{"compound": "GaAs (gallium(III) arsenide)", "system": "Si substituting for As next to Zn substituting for Ga, charge -1, spin 1/2, about C3v symmetry, nucleus: Ga with 1 Si at 2.38 Å and 3 As at 2.46 to 2.49 Å, 2.38 Å from the atom with the most spin, mean of 3 alike", "method": "PBEsol on HSE06 geometries", "remark": "the isotropic part lacks core polarization", "isotropic hyperfine parameter a(⁶⁹Ga) [MHz]": -6.97, "dipolar hyperfine coupling T(⁶⁹Ga) (A∥ = A_iso + 2T) [MHz]": 2.77}
{"compound": "wurtzite GaN", "space_group": "P63mc", "system": "F on N's site next to Fe on Ga's site, charge +2, spin 5/2, about Cs symmetry, nucleus: Ga with 4 N at 1.93 to 1.96 Å, 3.2 Å from the atom with the most spin, mean of 2 alike, the lower in isotropic coupling's size of 2 such", "method": "r2SCAN on HSE06 geometries", "remark": "the isotropic part lacks core polarization; in a test radical the isotropic part was over 25% off the all-electron value", "isotropic hyperfine parameter a(⁶⁹Ga) [MHz]": 7.96, "dipolar hyperfine coupling T(⁶⁹Ga) (A∥ = A_iso + 2T) [MHz]": 1.43}
{"compound": "beta-gallia", "system": "Re substituting for Ga, charge +1, spin 3/2, on the Ga site with 6 O at a mean 2.00 Å, about Cs symmetry, nucleus: Ga with 4 O at 1.82 to 1.85 Å, 3.39 Å from the atom with the most spin, mean of 2 alike", "method": "r2SCAN on HSE06 geometries", "remark": "the isotropic part lacks core polarization; in a test radical the isotropic part was over 25% off the all-electron value", "isotropic hyperfine parameter a(⁶⁹Ga) [MHz]": 19.2, "dipolar hyperfine coupling T(⁶⁹Ga) (A∥ = A_iso + 2T) [MHz]": 1.18}
{"compound": "GaP (gallium(III) phosphide)", "system": "missing P atom next to H at an interstitial site, charge -1, spin 1/2, about Cs symmetry, nucleus: Ga with 4 P at 2.36 to 2.37 Å, 3.96 Å from the atom with the most spin, mean of 2 alike", "method": "DD-PBE0 on HSE06 geometries", "remark": "the isotropic part lacks core polarization", "isotropic hyperfine parameter a(⁶⁹Ga) [MHz]": 102, "dipolar hyperfine coupling T(⁶⁹Ga) (A∥ = A_iso + 2T) [MHz]": 4.85}
{"compound": "alpha-aluminium oxide", "system": "Ga substituting for Al next to Mg substituting for Al, charge +2, spin 3/2, about C1 symmetry, nucleus: Ga with 6 O at 1.87 to 2.08 Å, part of the defect, 4.92 Å from the atom with the most spin", "method": "DD-PBE0 on HSE06 geometries", "remark": "the isotropic part lacks core polarization", "isotropic hyperfine parameter a(⁶⁹Ga) [MHz]": -2.51, "dipolar hyperfine coupling T(⁶⁹Ga) (A∥ = A_iso + 2T) [MHz]": 0.29}
{"compound": "m-zirconium oxide", "system": "Ga substituting for Zr next to Ga substituting for Zr, charge -1, spin 1/2, about C1 symmetry, nucleus: Ga with 6 O at 1.93 to 2.07 Å, part of the defect, 1.98 Å from the atom with the most spin", "method": "DD-PBE0 on HSE06 geometries", "remark": "this charge is never the stable one; the isotropic part lacks core polarization", "isotropic hyperfine parameter a(⁶⁹Ga) [MHz]": -71.1, "dipolar hyperfine coupling T(⁶⁹Ga) (A∥ = A_iso + 2T) [MHz]": -0.69}